Ta2Pd4Pt (C2/m) / DFT-r2SCAN / elastic constant (C44): 121 GPa / elastic constant (C55): 83.0 GPa / elastic constant (C66): 115 GPa / elastic constant (C15): -17.9 GPa / elastic constant (C25): 3.8 GPa / elastic constant (C35): 2.8 GPa
Y2Ag2Te3S (Cm) / r2SCAN+rVV10 / elastic constant (C11): 104 GPa / elastic constant (C12): 20.8 GPa / elastic constant (C13): 37.9 GPa / elastic constant (C22): 95.6 GPa / elastic constant (C23): 45.2 GPa / elastic constant (C33): 72.7 GPa
La6BiAs5 (C2/m) / r2SCAN+rVV10 / elastic constant (C11): 120 GPa / elastic constant (C12): 35.5 GPa / elastic constant (C13): 47.8 GPa / elastic constant (C22): 120 GPa / elastic constant (C23): 47.8 GPa / elastic constant (C33): 107 GPa
Mg5Al7O16 (P2/m) / DFT-r2SCAN / elastic constant (C46): 1.9 GPa
Zr4C2AsS (P-6m2) / DFT-r2SCAN / elastic constant (C11): 293 GPa / elastic constant (C12): 92.5 GPa / elastic constant (C13): 114 GPa / elastic constant (C33): 317 GPa / elastic constant (C44): 140 GPa
Ti3Ni3PdAs4 (Pm) / DFT-r2SCAN / elastic constant (C11): 204 GPa / elastic constant (C12): 107 GPa / elastic constant (C13): 99.9 GPa / elastic constant (C22): 222 GPa / elastic constant (C23): 115 GPa / elastic constant (C33): 270 GPa
TiGeSe3 (P-1) / r2SCAN+rVV10 / elastic constant (C44): 11.3 GPa / elastic constant (C55): 10.3 GPa / elastic constant (C66): 39.8 GPa / elastic constant (C14): -0.1 GPa / elastic constant (C15): 4.3 GPa / elastic constant (C16): 1.4 GPa
Bi2SnS4 (C2/m) / r2SCAN+rVV10 / elastic constant (C44): 21.5 GPa / elastic constant (C55): 20.9 GPa / elastic constant (C66): 14.6 GPa / elastic constant (C15): 2.4 GPa / elastic constant (C25): -1.2 GPa / elastic constant (C35): 4.5 GPa
TiTeSe4 (C2/m) / r2SCAN+rVV10 / elastic constant (C46): -10.8 GPa
LaMg3Ag2 (P6/mmm) / DFT-r2SCAN / elastic constant (C11): 77.3 GPa / elastic constant (C12): 28.4 GPa / elastic constant (C13): 48.7 GPa / elastic constant (C33): 83.5 GPa / elastic constant (C44): 29.1 GPa
La4Ni2Zn3 (P2/m) / DFT-r2SCAN / elastic constant (C11): 68.2 GPa / elastic constant (C12): 36.4 GPa / elastic constant (C13): 33.2 GPa / elastic constant (C22): 78.6 GPa / elastic constant (C23): 44.1 GPa / elastic constant (C33): 88.2 GPa
La3Ag4P4O2 (I4/mmm) / DFT-r2SCAN / elastic constant (C11): 155 GPa / elastic constant (C12): 54.2 GPa / elastic constant (C13): 57.9 GPa / elastic constant (C33): 104 GPa / elastic constant (C44): 33.7 GPa / elastic constant (C66): 47.6 GPa
Pt2CuZn8 (Immm) / DFT-r2SCAN / elastic constant (C44): 44.9 GPa / elastic constant (C55): 76.5 GPa / elastic constant (C66): 12.5 GPa
NdBO3 (P-1) / DFT-r2SCAN / elastic constant (C45): -1.8 GPa / elastic constant (C46): -8.0 GPa / elastic constant (C56): -16.6 GPa
Ti6C3O2N (C2/m) / DFT-r2SCAN / elastic constant (C46): 9.0 GPa
Sc3MgZn8 (R3m) / DFT-r2SCAN / elastic constant (C11): 160 GPa / elastic constant (C12): 54.2 GPa / elastic constant (C13): 47.8 GPa / elastic constant (C33): 167 GPa / elastic constant (C44): 49.4 GPa / elastic constant (C14): -9.9 GPa
Hf2VPd (P4/mmm) / DFT-r2SCAN / elastic constant (C11): 191 GPa / elastic constant (C12): 98.1 GPa / elastic constant (C13): 116 GPa / elastic constant (C33): 204 GPa / elastic constant (C44): 58.3 GPa / elastic constant (C66): 50.6 GPa
MnNi2Ir (I-4m2) / DFT-r2SCAN / elastic constant (C11): 300 GPa / elastic constant (C12): 178 GPa / elastic constant (C13): 163 GPa / elastic constant (C33): 317 GPa / elastic constant (C44): 143 GPa / elastic constant (C66): 157 GPa
Ca3Mo2O7 (Cc) / r2SCAN+U / elastic constant (C44): 92.9 GPa / elastic constant (C55): 67.7 GPa / elastic constant (C66): 67.5 GPa / elastic constant (C15): 6.3 GPa / elastic constant (C25): -4.2 GPa / elastic constant (C35): -1.9 GPa
TlPuH2Br8 (P-1) / r2SCAN+rVV10 / elastic constant (C24): 1.9 GPa / elastic constant (C25): 0.6 GPa / elastic constant (C26): -0.1 GPa / elastic constant (C34): -1.9 GPa / elastic constant (C35): -1.4 GPa / elastic constant (C36): 0.2 GPa
Ta2RhCu (P4mm) / DFT-r2SCAN / elastic constant (C11): 254 GPa / elastic constant (C12): 233 GPa / elastic constant (C13): 191 GPa / elastic constant (C33): 295 GPa / elastic constant (C44): 114 GPa / elastic constant (C66): 112 GPa
Sr2SnBi2 (Immm) / r2SCAN+rVV10 / elastic constant (C11): 65.2 GPa / elastic constant (C12): 36.8 GPa / elastic constant (C13): 18.6 GPa / elastic constant (C22): 76.6 GPa / elastic constant (C23): 13.5 GPa / elastic constant (C33): 78.3 GPa
Ba2SnSbP (P21/m) / r2SCAN+rVV10 (remark: elastically unstable) / elastic constant (C46): 6.4 GPa
BaAg2GeTeSe3 (P1) / r2SCAN+rVV10 / elastic constant (C45): 1.2 GPa / elastic constant (C46): 1.2 GPa / elastic constant (C56): -4.5 GPa